First-principles data

* Co4B3 (C2/c), -1.5% biaxial strain in the (100) plane: DFT (PBE) density of states N(E) averaged over approximately E<sub>F</sub> ± 0.4 eV 0.946 states/eV per atom, spin polarization around the Fermi energy -23.89 %, largest atomic spin magnetic moment 0.307 μB, E<sub>strained</sub> − E<sub>unstrained</sub> 5.115 meV atom⁻¹, average in-plane stress (σ<sub>xx</sub> + σ<sub>yy</sub>)/2 (tensile > 0) -6.575 GPa
* monoclinic Co<sub>3</sub>NiSiGe (#6), (010) in-plane biaxial strain of +4.5%, no out-of-plane cell relaxation: DFT (PBE) density of states N(E) averaged over approximately E<sub>F</sub> ± 0.4 eV 0.928 states/eV per atom, spin polarization around the Fermi energy -37.96 %, largest atomic spin magnetic moment 0.960 μB, E<sub>strained</sub> − E<sub>unstrained</sub> 52.27 meV atom⁻¹, average in-plane stress (σ<sub>xx</sub> + σ<sub>yy</sub>)/2 (tensile > 0) 14.71 GPa
* orthorhombic ordered Ta<sub>5</sub>Ge<sub>1.5</sub>Si<sub>1.5</sub> (#42), under uniaxial strain of +0.8% in the [100] direction: DFT (PBE) density of states N(E) averaged over approximately E<sub>F</sub> ± 0.4 eV 0.376 states/eV per atom, E<sub>strained</sub> − E<sub>unstrained</sub> 0.771 meV atom⁻¹, σ<sub>uniaxial</sub> (tensile > 0) 2.172 GPa
* monoclinic HfRuN (#6): DFT (PBEsol) density of states N(E) averaged over approximately E<sub>F</sub> ± 0.4 eV 0.574 states/eV per atom